Calculated properties

compound, case, theory, ¹¹B isotropic HFCC [MHz], ¹¹B anisotropic hyperfine constant b (A∥ = a + 2b) [MHz], ¹¹B quadrupolar coupling constant CQ [MHz], Voronoi atomic spin population ρ [electrons]
hexagonal boron nitride, "defect pair of a Si-on-B substitution and a B vacancy defect, at the measured lattice, charge -3, spin 1/2, about C1 symmetry, nucleus: B with 3 N at 1.42 to 1.47 Å, 3.23 Å from the atom with the most spin", PBEsol on HSE06 geometries, -0.10, 1.17, 3.28, 0.044